crystal & space group & case & method & ²⁷Al C$_{Q}$ [MHz] & local spin population from Voronoi analysis [electrons] \\
\hline
corundum (Al$_{2}$O$_{3}$) & - & Fe interstitial defect, charge +1, spin 3/2, about Ci symmetry, nucleus: Al with 6 O at 1.84 to 1.98 Å, 3.69 Å from the atom with the most spin, mean of 2 alike & DD-PBE0 on HSE06 geometries & -2.72 & 0.001 \\
wurtzite AlN & P6$_{3}$mc & C incorporated on the Al sublattice, charge +2, spin 1/2, about Cs symmetry, nucleus: Al with 4 N at 1.85 to 2.04 Å, 5.15 Å from the atom with the most spin, mean of 2 alike & DD-PBE0 on HSE06 geometries & 12.5 & 0.000 \\